Simulation summary

[DFT-PBEsol] Mg2 Pt1 Zn1 (P4/mmm, tetragonal): softest optical mode frequency at q = 0 (negative if unstable) = 65.82 1/cm
[DFT (r2SCAN)] La2 Zn1 (Cmcm, orthorhombic): θD^el = 191.6 K
[HSE12] Ru2 Ta1 (Cmmm, orthorhombic): computed energy band gap = 0.00 eV
[BEEF-vdW] ordered Hf0.25Zr0.75O2 (P1, triclinic): effective mass of electrons = 1.70 m₀